1. rhombohedral DyLiSe2 (R-3m): PBEsol+SOC D(E) averaged from about 0.2 eV below to about 0.2 eV above E_F 1.424 states/eV per atom, largest local magnetic moment (spin contribution) 4.648 μB, largest magnitude of the atomic orbital moment μ_L 3.008 μB